DFT results

r²SCAN shifted to the HSE06 gap gives Rb2PdF4 (#123) a refractive index in the long-wavelength limit of 1.51, a high-frequency dielectric constant of 2.28, an index of refraction n for 589 nm light of 1.52, a double refraction at long wavelengths of 0.030, a Δn(589 nm) of 0.031 and an Abbe coefficient of 51.

r²SCAN shifted to the HSE06 gap gives ZnAl2Se4 (#227) a refractive index in the long-wavelength limit of 2.63, a high-frequency dielectric constant of 6.91, an index of refraction n for 589 nm light of 2.80, a direct absorption edge (α = 1 μm⁻¹) of 2.61 eV, a calculated absorption edge offset above E_g of 0.11 eV and a direct absorption edge (α = 10 μm⁻¹) of 3.83 eV.

r²SCAN shifted to the HSE06 gap gives NaCr5Se8 (#12) a refractive index in the long-wavelength limit of 3.38, a high-frequency dielectric constant of 11.5, an index of refraction n for 589 nm light of 3.20, a double refraction at long wavelengths of 0.221, a Δn(589 nm) of 0.934 and a direct absorption edge (α = 1 μm⁻¹) of 1.08 eV.

r²SCAN+rVV10 shifted to the HSE06 gap predicts that CsLiPuCl4 (#11) has a refractive index in the long-wavelength limit of 2.13, a high-frequency dielectric constant of 4.54, an index of refraction n for 589 nm light of 1.71, a double refraction at long wavelengths of 0.602, a Δn(589 nm) of 0.663 and a direct absorption edge (α = 1 μm⁻¹) of 1.31 eV.

r²SCAN shifted to the HSE06 gap predicts that hexagonal Rb2GeF6 (#186) has a refractive index in the long-wavelength limit of 1.42, a high-frequency dielectric constant of 2.03, an index of refraction n for 589 nm light of 1.43, a double refraction at long wavelengths of 0.004, a Δn(589 nm) of 0.004 and an Abbe coefficient of 110. Measurements on Rb2GeF6 (phase not stated) find a refractive index of 1.3961 (at 589 nm, middle principal value).

r²SCAN+U shifted to the HSE06 gap predicts that Mn4Nb2O9 (#165) has a refractive index in the long-wavelength limit of 2.17, a high-frequency dielectric constant of 4.73, an index of refraction n for 589 nm light of 2.26, a double refraction at long wavelengths of 0.096, a Δn(589 nm) of 0.108 and an Abbe coefficient of 18.

r²SCAN+rVV10 shifted to the HSE06 gap predicts that LaBrCl2 (#11) has a refractive index in the long-wavelength limit of 1.93, a high-frequency dielectric constant of 3.74, an index of refraction n for 589 nm light of 1.97, a double refraction at long wavelengths of 0.052, a Δn(589 nm) of 0.057 and an Abbe coefficient of 33.

r²SCAN+rVV10 shifted to the HSE06 gap gives C3H8BrNPd (P21/c) a refractive index in the long-wavelength limit of 1.83, a high-frequency dielectric constant of 3.34, an index of refraction n for 589 nm light of 1.87, a double refraction at long wavelengths of 0.233, a Δn(589 nm) of 0.272 and an Abbe coefficient of 25.

r²SCAN+rVV10 shifted to the HSE06 gap gives CsGdTe2 (#194) a refractive index in the long-wavelength limit of 2.49, a high-frequency dielectric constant of 6.20, an index of refraction n for 589 nm light of 2.83, a double refraction at long wavelengths of 0.118, a Δn(589 nm) of 0.281 and a direct absorption edge (α = 1 μm⁻¹) of 2.33 eV.

r²SCAN shifted to the HSE06 gap + spin-orbit coupling gives Ba2Sr2Bi2S (#139) a refractive index in the long-wavelength limit of 3.10, a high-frequency dielectric constant of 9.62, an index of refraction n for 589 nm light of 3.46, a double refraction at long wavelengths of 0.249, a Δn(589 nm) of 0.160 and a direct absorption edge (α = 1 μm⁻¹) of 0.77 eV.

r²SCAN+U shifted to the HSE06 gap gives Mn2FeMoO6 (#1) a refractive index in the long-wavelength limit of 2.58, a high-frequency dielectric constant of 6.66, an index of refraction n for 589 nm light of 2.75, a double refraction at long wavelengths of 0.143, a Δn(589 nm) of 0.551 and a direct absorption edge (α = 1 μm⁻¹) of 1.29 eV.

r²SCAN+rVV10 shifted to the HSE06 gap gives K2WSe4 (Pnma) a refractive index in the long-wavelength limit of 2.47, a high-frequency dielectric constant of 6.09, an index of refraction n for 589 nm light of 3.09, a double refraction at long wavelengths of 0.093, a Δn(589 nm) of 0.437 and a direct absorption edge (α = 1 μm⁻¹) of 2.04 eV.

r²SCAN shifted to the HSE06 gap gives Na2PuSbS4 (#10) a refractive index in the long-wavelength limit of 2.55, a high-frequency dielectric constant of 6.52, an index of refraction n for 589 nm light of 2.77, a double refraction at long wavelengths of 0.270, a Δn(589 nm) of 0.379 and a direct absorption edge (α = 1 μm⁻¹) of 2.34 eV.

r²SCAN+rVV10 shifted to the HSE06 gap gives CsHg2PuBr8 (#2) a refractive index in the long-wavelength limit of 1.87, a high-frequency dielectric constant of 3.51, an index of refraction n for 589 nm light of 1.92, a double refraction at long wavelengths of 0.147, a Δn(589 nm) of 0.162 and an Abbe coefficient of 24.

r²SCAN+rVV10 shifted to the HSE06 gap predicts that YAgSe2 (#156) has a refractive index in the long-wavelength limit of 2.62, a high-frequency dielectric constant of 6.85, an index of refraction n for 589 nm light of 2.87, a double refraction at long wavelengths of 0.007, a Δn(589 nm) of 0.006 and a direct absorption edge (α = 1 μm⁻¹) of 2.72 eV.

r²SCAN shifted to the HSE06 gap gives BaCdV2O7 (#62) a refractive index in the long-wavelength limit of 1.99, a high-frequency dielectric constant of 3.95, an index of refraction n for 589 nm light of 2.04, a double refraction at long wavelengths of 0.040, a Δn(589 nm) of 0.048 and an Abbe coefficient of 27.